DFT results

According to LC-ωPBE-D3(BJ)/SMD//B3LYP-D4, the aqueous cleavage of the Si-O bond of Si(OH)3-OAl(OH)2(H2O) (a cluster model of a silicate of Al) by HF2⁻ (3 further explicit waters, etchant at 1 mol/L, associative path) (remark: this method missed its lab check; includes the metal's uptake of water; the metal may hold too few waters; forms with a further bridge, which can be much lower, were left out) has a ΔG of the product complex vs. separated reactants (25 °C) of -7.7 kJ/mol.
At the ωB97M-V/SMD//B3LYP-D4 level, the aqueous cleavage of the Si-O bond of Si(OH)3-OSi(OH)3 (a cluster model of SiO2) by water (helped by NH4⁺) (3 further explicit waters, etchant at 1 mol/L, associative path) (remark: this method missed its lab check) shows a ΔG of the product complex vs. separated reactants (25 °C) of 27.1 kJ/mol.
At the LC-ωPBE-D3(BJ)/SMD//B3LYP-D4 level, H₃PO₄-mediated Si–N bond cleavage in the SiF₃-N(SiH₃)₂ cluster model of SiN_x in water (3 further explicit waters, etchant at 1 mol/L, associative path) (remark: this method missed its lab check) shows a ΔG of the product complex vs. separated reactants (25 °C) of -15.4 kJ/mol.
At the ωB97M-V/C-PCM//B3LYP-D4 level, Si–Ge bond cleavage in Si(GeH₃)(OH)₂-GeH₃ (SiGe cluster model) by HO₂⁻ in aqueous solution with the anion's O–O bond left intact (3 further explicit waters, etchant at 1 mol/L, associative path) (remark: this method missed its lab check) shows a ΔG of the product complex vs. separated reactants (25 °C) of -94.3 kJ/mol.
According to ωB97M-V/C-PCM//B3LYP-D4, H₃O⁺-mediated Si–N hydrolysis in the SiN_x cluster model Si(NH₂)(OH)₂-NH₂ in aqueous acid (3 further explicit waters, etchant at 1 mol/L, associative path) (remark: this method missed its lab check) has a ΔG of the product complex vs. separated reactants (25 °C) of -101.7 kJ/mol.
According to PBE0-D3(BJ)/SMD//B3LYP-D4, Si-Sn bond breaking by F⁻(aq) in SiGeSn modeled as a SiF₃-SnH₃ cluster (3 further explicit waters, etchant at 1 mol/L, associative path) (remark: this method missed its lab check) has a ΔG of the product complex vs. separated reactants (25 °C) of -94.6 kJ/mol.
At the ωB97M-V/SMD//B3LYP-D4 level, OH⁻-induced Si–O scission of SiF₃-OSi(NH₂)₃ (SiON cluster model) in water (3 further explicit waters, etchant at 1 mol/L, associative path) (remark: this method missed its lab check) shows a ΔG of the product complex vs. separated reactants (25 °C) of -59.5 kJ/mol.
According to ωB97M-V/SMD//B3LYP-D4, the aqueous cleavage of the Si-Si bond of Si(SiH3)F2-SiH3 (a cluster model of silicon) by OH⁻ (3 further explicit waters, etchant at 1 mol/L, associative path) (remark: this method missed its lab check) has a ΔG of the product complex vs. separated reactants (25 °C) of -175.0 kJ/mol.
At the ωB97M-V/C-PCM//B3LYP-D4 level, the aqueous cleavage of the B-N bond of B(OH)2-NHB(NH2)2 (a cluster model of boron nitride) by HF with H3O⁺ (3 further explicit waters, etchant at 1 mol/L, its parts already together, associative path) (remark: this method missed its lab check) shows a ΔG of the product complex vs. separated reactants (25 °C) of -56.3 kJ/mol.
At the r2SCAN-D4/SMD//B3LYP-D4 level, the cleavage of the Ti–O bond by NH₃ in water for the Ti(OH)₃-OTi(OH)₃ cluster model of TiO₂ (3 further explicit waters, etchant at 1 mol/L, a path on which the metal first binds the new group) (remark: this method missed its lab check; includes the metal's uptake of water; the metal may hold too few waters; forms with a further bridge, which can be much lower, were left out) shows a ΔG of the product complex vs. separated reactants (25 °C) of 28.9 kJ/mol.
According to LC-ωPBE-D3(BJ)/SMD//B3LYP-D4, the aqueous cleavage of the Ge-O bond of GeCl3-OGeH3 (a cluster model of GeO2) by HCl (3 further explicit waters, etchant at 1 mol/L, its parts already together, associative path) (remark: this method missed its lab check) has a ΔG of the product complex vs. separated reactants (25 °C) of 34.6 kJ/mol.
At the PBE0-D3(BJ)/SMD//B3LYP-D4 level, the aqueous cleavage of the Si-O bond of SiF3-OPO(OH)2 (a cluster model of phosphosilicate glass) by water (helped by H3PO4) (3 further explicit waters, etchant at 1 mol/L, associative path) (remark: this method missed its lab check) shows a ΔG of the product complex vs. separated reactants (25 °C) of -31.8 kJ/mol.
According to ωB97M-V/C-PCM//B3LYP-D4, NH₃-promoted Si–N hydrolysis of the silicon nitride model cluster SiF₃-N(SiH₃)₂ in water (3 further explicit waters, etchant at 1 mol/L, associative path) (remark: this method missed its lab check) has a ΔG of the product complex vs. separated reactants (25 °C) of -61.2 kJ/mol.
At the r2SCAN-D4/SMD//B3LYP-D4 level, HF₂⁻-mediated Si–O bond scission in aqueous Si(OH)₃-OZr(OH)₃ (a molecular model of zirconium silicate) (3 further explicit waters, etchant at 1 mol/L, associative path) (remark: this method missed its lab check; includes the metal's uptake of water; the metal may hold too few waters; forms with a further bridge, which can be much lower, were left out) shows a ΔG of the product complex vs. separated reactants (25 °C) of -48.6 kJ/mol.
At the ωB97M-V/C-PCM//B3LYP-D4 level, the aqueous cleavage of the Si-N bond of Si(NH2)(OH)2-N(SiH3)2 (a cluster model of silicon nitride) by HF (3 further explicit waters, etchant at 1 mol/L, associative path) (remark: this method missed its lab check) shows a ΔG of the product complex vs. separated reactants (25 °C) of -64.8 kJ/mol.
At the LC-ωPBE-D3(BJ)/SMD//B3LYP-D4 level, the aqueous cleavage of the Si-Si bond of SiH(OH)-SiH2 in the ring SiH(OH)(SiH2)3 (a cluster model of amorphous silicon) by OH⁻ (3 further explicit waters, etchant at 1 mol/L, associative path) (remark: this method missed its lab check) shows a ΔG of the product complex vs. separated reactants (25 °C) of -140.9 kJ/mol.
According to r2SCAN-D4/SMD//B3LYP-D4, the breaking of the Ge-O bond in a cluster model of GeO₂, GeCl₂(OH)-OGeH₃, on reaction with HF₂⁻ in the aqueous phase (3 further explicit waters, etchant at 1 mol/L, associative path) (remark: this method missed its lab check) has a ΔG of the product complex vs. separated reactants (25 °C) of -12.7 kJ/mol.
At the ωB97M-V/SMD//B3LYP-D4 level, the reaction of H₃O⁺(aq) with the GeO₂ model cluster GeCl₃-OGeH₃ that hydrolyzes the Ge–O bond (3 further explicit waters, etchant at 1 mol/L, associative path) (remark: this method missed its lab check) shows a ΔG of the product complex vs. separated reactants (25 °C) of 42.0 kJ/mol.
At the LC-ωPBE-D3(BJ)/SMD//B3LYP-D4 level, the aqueous oxidation of the Ge-Si bond of Ge(SiH3)F2-SiH3 (a cluster model of SiGe) by H2O2 (3 further explicit waters, etchant at 1 mol/L, multistep oxidation) (remark: this method missed its lab check; a structure keeps a stray imaginary mode) shows a ΔG of the product complex vs. separated reactants (25 °C) of -426.9 kJ/mol.
According to PBE0-D3(BJ)/SMD//B3LYP-D4, the breaking of the Si-N bond in a cluster model of SiCN, Si(OH)₃-NHSi(CH₃)₃, on reaction with OH⁻ in the aqueous phase (3 further explicit waters, etchant at 1 mol/L, associative path) (remark: this method missed its lab check) has a ΔG of the product complex vs. separated reactants (25 °C) of -39.9 kJ/mol.
According to PBE0-D3(BJ)/SMD//B3LYP-D4, the aqueous cleavage of the Si-H bond of Si(SiH3)(NH2)(OH)-H (a cluster model of silicon with nitrogen) by HF2⁻ (3 further explicit waters, etchant at 1 mol/L, associative path) (remark: this method missed its lab check) has a ΔG of the product complex vs. separated reactants (25 °C) of -88.4 kJ/mol.
At the LC-ωPBE-D3(BJ)/SMD//B3LYP-D4 level, HF-induced splitting of Si(OH)F₂-OSiH₃ (SiO₂ model cluster) at its Si–O bond with H₃O⁺ as co-reactant under aqueous conditions (3 further explicit waters, etchant at 1 mol/L, its parts already together, associative path) (remark: this method missed its lab check) shows a ΔG of the product complex vs. separated reactants (25 °C) of 31.8 kJ/mol.
At the r2SCAN-D4/SMD//B3LYP-D4 level, the breaking of the Ge-Si bond in a cluster model of SiGe, GeH(SiH₃)(OH)-SiH₃, on reaction with OH⁻ in the aqueous phase (3 further explicit waters, etchant at 1 mol/L, associative path) (remark: this method missed its lab check) shows a ΔG of the product complex vs. separated reactants (25 °C) of -5.0 kJ/mol.
At the LC-ωPBE-D3(BJ)/SMD//B3LYP-D4 level, the aqueous cleavage of the Si-O bond of Si(OSi(OH)3)2F-OSi(OH)3 (a cluster model of SiO2) by HF2⁻ (3 further explicit waters, etchant at 1 mol/L, associative path) (remark: this method missed its lab check) shows a ΔG of the product complex vs. separated reactants (25 °C) of 11.8 kJ/mol.